Simulation summary

formula  system  method  remark  result
unsupported 8-cation-layer (011) slab cleaved from ferroelectric o-HfO2 (Pca21)  polar axis c, with 3 NH3 taken up on each face per 37 Å² cell  PBEsol on r²SCAN+rVV10 geometries  not checked against measurements; includes the effect of the field from its faces' net charge; rough, as the bare film leaves this phase  mean NH3 uptake energy per molecule, relative to the adsorbate-free film (negative if downhill) -0.724 eV
unsupported 6-cation-layer (001) slab cleaved from ferroelectric o-Hf0.5Zr0.5O2 (Pca21)  polar axis c, Hf and Zr in alternate planes, with 2 H2O taken up on each face and 1 × (H⁺ taken off on the positive face and H⁺ added on the negative face) per 26 Å² cell  LDA on r²SCAN+rVV10 geometries  not checked against measurements; rough, as the bare film leaves this phase  energy change per cell on H2O uptake, relative to the bare film (negative if favourable) -8.328 eV